Computed values

## aqueous [GeF3(OH)3]²⁻, octahedral, singlet
B3LYP-D4/C-PCM with no outer waters results
highest harmonic wavenumber: 3812 cm-1

## [MoO2Cl2(OH)(H2O)]- in aqueous media, singlet state, distorted octahedral geometry
B3LYP-D4/C-PCM with no outer waters results
highest harmonic wavenumber: 3815 cm-1

## aqueous-phase [Cu(H2PO4)(H2O)5]+, octahedral, doublet, ligand bound by 1 phosphoryl O, protonated at phosphoryl O ×2; ligand, in any protonation state: phosphate
B3LYP-D4/C-PCM with no outer waters results
highest harmonic wavenumber: 3842 cm-1

## aqueous [Ti(C9H6NO)(OH)3(H2O)], distorted octahedral, singlet, ligand bound by 1 phenolic O and 1 ring N; ligand, in any protonation state: 8-hydroxyquinolinate
B3LYP-D4/C-PCM with no outer waters results
highest harmonic wavenumber: 3832 cm-1

## [Ti(NH3)(OH)4](aq), trigonal-bipyramidal coordination, total spin 0
B3LYP-D4/C-PCM with no outer waters results
highest harmonic wavenumber: 3812 cm-1

## aqueous-phase [NiCl(H2O)5]+, octahedral coordination, spin triplet
B3LYP-D4/C-PCM with no outer waters results
highest harmonic wavenumber: 3824 cm-1

## aqueous [In(C2O4)(OH)(H2O)3], octahedral, singlet, ligand bound by 2 carboxyl O; ligand, in any protonation state: oxalate
B3LYP-D4/C-PCM with no outer waters results
highest harmonic wavenumber: 3811 cm-1

## aqueous [TiCl(OH)4]⁻, trigonal bipyramidal, singlet
B3LYP-D4/C-PCM with no outer waters results
highest harmonic wavenumber: 3791 cm-1

## [SiO2(OH)2]²⁻ dianion in the aqueous phase, four-coordinate tetrahedral, total spin 0
B3LYP-D4/C-PCM with no outer waters results
highest harmonic wavenumber: 3818 cm-1

## aqueous [Cr(OH)(H2O)5]²⁺, octahedral, quartet
B3LYP-D4/C-PCM with no outer waters results
highest harmonic wavenumber: 3804 cm-1

## aqueous [Ta(C6H6O7)(OH)3(H2O)], distorted octahedral, singlet, ligand bound by 1 alcohol O and 1 carboxyl O, protonated at carboxyl O ×2; ligand, in any protonation state: citrate
B3LYP-D4/C-PCM with no outer waters results
highest harmonic wavenumber: 3823 cm-1

## In(C7H6N2)(H2O)5³⁺ (aq), octahedral, singlet, ligand bound by 1 ring N, protonated at ring N; ligand, in any protonation state: benzimidazole
B3LYP-D4/C-PCM with no outer waters results
highest harmonic wavenumber: 3794 cm-1

## [CeF3(H2O)3](aq), distorted octahedral geometry, doublet spin state
B3LYP-D4/C-PCM with no outer waters results
highest harmonic wavenumber: 3840 cm-1

## aqueous [Co(C2H7NO)(H2O)4]³⁺, octahedral, singlet, ligand bound by 1 alcohol OH and 1 amine N, protonated at coordinated alcohol O; ligand, in any protonation state: ethanolamine
B3LYP-D4/C-PCM with no outer waters results
highest harmonic wavenumber: 3776 cm-1

## aqueous [Co(HPO4)(H2O)5], octahedral, quartet, ligand bound by 1 phosphoryl O, protonated at phosphoryl O; ligand, in any protonation state: phosphate
B3LYP-D4/C-PCM with no outer waters results
remark: a structure keeps a stray imaginary mode
highest harmonic wavenumber: 3830 cm-1

## aqueous-phase [MnCl2(H2O)4]+, six-coordinate octahedral, quintet spin state
B3LYP-D4/C-PCM with no outer waters results
highest harmonic wavenumber: 3805 cm-1

## aqueous-phase [Cu(C2H4N4)(H2O)2]+, T-shaped, singlet, ligand bound by 1 ring N, protonated at ring N; ligand, in any protonation state: 3-amino-1,2,4-triazole
B3LYP-D4/C-PCM with no outer waters results
highest harmonic wavenumber: 3837 cm-1

## aqueous-phase [VO(C2HO4)(OH)(H2O)2]+, distorted octahedral, singlet, ligand bound by 2 carboxyl O, protonated at carboxyl O; ligand, in any protonation state: oxalate
B3LYP-D4/C-PCM with no outer waters results
highest harmonic wavenumber: 3829 cm-1

## aqueous [Zr(C5H7O2)(OH)3(H2O)], distorted octahedral, singlet, ligand bound by 2 carbonyl O; ligand, in any protonation state: acetylacetonate
B3LYP-D4/C-PCM with no outer waters results
highest harmonic wavenumber: 3845 cm-1

## aqueous-phase [CoBr(H2O)5]+, octahedral structure, 2S + 1 = 4
B3LYP-D4/C-PCM with no outer waters results
highest harmonic wavenumber: 3829 cm-1

## [Ti(OH)4(H2O)]- in aqueous media, trigonal bipyramidal, doublet
B3LYP-D4/C-PCM with no outer waters results
highest harmonic wavenumber: 3832 cm-1

## aqueous [B(C2H4NO2)(OH)3]⁻, tetrahedral, singlet, ligand bound by 1 amine N; ligand, in any protonation state: glycinate
B3LYP-D4/C-PCM with no outer waters results
highest harmonic wavenumber: 3821 cm-1

## aqueous-phase [Au(NH3)(H2O)]+, linearly coordinated, singlet spin state
B3LYP-D4/C-PCM with no outer waters results
highest harmonic wavenumber: 3777 cm-1

## aqueous-phase [Pt(C5H7O2)(H2O)2]+, square planar, singlet, ligand bound by 2 carbonyl O; ligand, in any protonation state: acetylacetonate
B3LYP-D4/C-PCM with no outer waters results
highest harmonic wavenumber: 3770 cm-1